formula & system & theory & remark & result \\
\hline
hydroxylated (001) face of monoclinic-phase HfO₂ with bridge-bonded OH at an areal density of 7.6 nm⁻² & band of the rock of CH3 bonded to Si (the 3rd highest in wavenumber of 3 such; one mode per cell) at the reacting site after the step O-H* + SiMe3(NMe2) → O-SiMe3* + HNMe2, lateral cell size 1.1 nm² & rev-vdW-DF2 & such values missed their lab check in r2SCAN+rVV10; the product may have lower forms & ν̃_harm 658 cm-1 \\
β-Si₃N₄(0001) with NH₂ and NH coverages of 6.0 and 6.0 nm⁻² & band of the less bonded N-H stretch of hydrogen-bonded NH2 bonded to Hf and Si (one mode per cell) at the reacting site after the step N-H* + HfI4 → N-HfI3* + HI, lateral cell size 1.5 nm² & rev-vdW-DF2 & such values missed their lab check in r2SCAN+rVV10; the product may have lower forms & ν̃_harm 3298 cm-1 \\
amorphous SiO₂ with a surface OH density of 4.1 nm⁻² & band of the Mo-Cl stretch of Cl bonded to Mo (mixed with the Mo-O stretch of OH bonded to Mo and Si; 2 modes per cell) at the reacting site before the step O-H* + O-MoCl4* → (O)2MoCl3* + HCl (earlier: MoCl5 binds at O-H and loses Cl as HCl), lateral cell size 1.5 nm² & r2SCAN+rVV10 & such values missed their lab check in r2SCAN+rVV10; one small patch, and a learned potential made the glass; less sure, as it couples to atoms that were held & intensity-weighted harmonic frequency ΣI_iω_i/ΣI_i 424 cm-1; harmonic frequency of the deuterated isotopologue (D replacing H) 418 cm-1 \\
hydroxylated (0001) surface of α-Al₂O₃ at a bridging OH coverage of 15.3 nm⁻² & band of the symmetric Mo-F stretch of F bonded to Mo (one mode per cell) at the reacting site after the step O-H* + O-MoF5* → (O)2MoF4* + HF (earlier: MoF6 binds at O-H and loses F as HF), lateral cell size 1.4 nm² & r2SCAN+rVV10 & such values missed their lab check in r2SCAN+rVV10; the product may have lower forms; less sure, as it couples to atoms that were held & ν̃_harm 624 cm-1 \\
Ge(100)-(2×1):H with one H bonded to each Ge of every dimer & band of the Ge-Si stretch of Si bonded to three C and Ge (one mode per cell) at the reacting site after the step Ge-H* + SiMe3(NMe2) → Ge-SiMe3* + HNMe2, lateral cell size 1.3 nm² & PBEsol & the product may have lower forms & ν̃_harm 328 cm-1 \\
pristine Ru(0001) & band of the rock of CH3 bonded to C (mixed with the twist of CH2 bonded to C and Zn; wag of CH2 bonded to C and Zn; the 4th highest in wavenumber of 4 such; 2 modes per cell) at the reacting site before the step ZnEt* → Zn* + Et* (earlier: ZnEt2 dissociates at its bond to Et), lateral cell size 1.0 nm² & r2SCAN+rVV10 & such values missed their lab check in r2SCAN+rVV10 & intensity-weighted harmonic frequency ΣI_iω_i/ΣI_i 931 cm-1; harmonic frequency of the deuterated isotopologue (D replacing H) 680 cm-1 \\
pristine Mo(110) & band of the antisymmetric deformation of CH3 bonded to C (one mode per cell) at the reacting site before the step Et* → CH2=CH2* + H* (earlier: Et is adsorbed alone), lateral cell size 1.1 nm² & r2SCAN+rVV10 & such values missed their lab check in r2SCAN+rVV10 & ν̃_harm 1343 cm-1; harmonic frequency of the deuterated isotopologue (D replacing H) 959 cm-1 \\
bare Ir(111) & band of the C-C stretch of CH bonded to two C and Ru (the higher in wavenumber of 2 such; 2 modes per cell) at the reacting site after the step RuCp2 → Ru(C5H5)* + C5H5*, 1.0 nm² cell & rev-vdW-DF2 & such values missed their lab check in r2SCAN+rVV10; the product may have lower forms & intensity-weighted harmonic frequency ΣI_iω_i/ΣI_i 1341 cm-1 \\